Computed values

Within r²SCAN, an Y atom occupying a Zn lattice site in zinc oxide (charge state +1) (remark: such values missed their lab check, which had only other elements) is found to have an initial-state chemical shift of the Zn 2p binding energy with respect to the defect-free host, averaged over 3 atoms located 3.2 Å from the center of the defect of 0.57 eV, an initial-state chemical shift of the Zn 2p binding energy with respect to the defect-free host, averaged over 6 atoms located 3.3 Å from the center of the defect of 0.51 eV and an initial-state chemical shift of the Zn 2p binding energy with respect to the defect-free host, averaged over 2 atoms located 3.4 Å from the center of the defect of 0.52 eV.
An Ag atom occupying a Ga lattice site in monoclinic IGZO (P2/m, No. 10) (net charge -2, row-wise ordering of Ga and Zn atoms) was studied in r²SCAN (remark: such values missed their lab check, which had only other elements), where its initial-state chemical shift of the Zn 2p binding energy with respect to the defect-free host, averaged over 2 atoms located 3.1 Å from the center of the defect equals -0.98 eV, its defect-induced change in the 2p binding energy of one gallium atom 3.2 Å from the center of the defect (initial-state model, relative to the perfect crystal) equals -1.06 eV, its initial-state chemical shift of the Zn 2p binding energy with respect to the defect-free host, averaged over 2 atoms located 3.3 Å from the center of the defect equals -0.77 eV, its initial-state chemical shift of the Ga 2p binding energy with respect to the defect-free host, averaged over 2 atoms located 3.4 Å from the center of the defect equals -0.82 eV, its initial-state chemical shift of the Zn 2p binding energy with respect to the defect-free host, averaged over 2 atoms located 3.4 Å from the center of the defect equals -0.74 eV and its defect-induced change in the 3d binding energy of one indium atom 3.6 Å from the center of the defect (initial-state model, relative to the perfect crystal) equals -0.63 eV.